{"compound": "amorphous SiO2 with 1.4 free OH per nm²", "system": "etch step (*O)3SiF + HCl(g) → (*O)2SiClF + *OH (HCl breaking the Si-O back bond), at the Si that starts bonded to F at 1.58, O at 1.62, O at 1.64 and O at 1.66 Å, whose 1.66 Å bond breaks, 1.45 nm² cell", "method": "r²SCAN+rVV10", "remark": "one patch of a glass that a learned potential made; one site of one small amorphous model; the surface is metastable, as it has a lower form; so low a frequency is only rough", "lower bound on the imaginary frequency of the transition state [cm-1]": 168}
{"compound": "(100) surface of Si0.5Ge0.5 in the 2×1 reconstruction with one H at each end of every dimer", "system": "etch step (*Si)2SiF2 + HF(g) + H2O(g) → (*Si)SiF3 + *SiH + H2O(g) (HF breaking the Si-Si back bond, with H2O as the proton's relay; once the site has reacted with 1 HF), Si site with initial bond lengths Si–F 1.60 and 1.61 Å, Si–Si 2.34 and 2.35 Å, cleavage of the 2.35 Å bond, 1.22 nm² surface cell", "method": "r²SCAN+rVV10", "remark": "one random arrangement of the alloy; so low a frequency is only rough", "lower bound on the imaginary frequency of the transition state [cm-1]": 111}